First-principles data

We ran ωB97M-V/SMD//B3LYP-D4 with no outer waters on aqueous C2H8O7P2 (singlet, closed by a hydrogen bond from an acidic OH to another of its oxygens, protonated at alcohol O and phosphoryl O ×4; ligand, in any protonation state: 1-hydroxyethane-1,1-diphosphonate) and found that its intrinsic atomic orbital charge on the most negative donor atom is -1.05 e and its intrinsic atomic orbital charge on the most positive H is 0.451 e.